Simulation summary

Crystal	Theory	Remark	Relative energy E_rel (reference: P1 structure) [meV/atom]
stishovite (SiO2)	AM05	-	-26.06
zinc-blende AlSb	r2SCAN	doubtful: it includes the strain energy of another functional's geometry	-387.9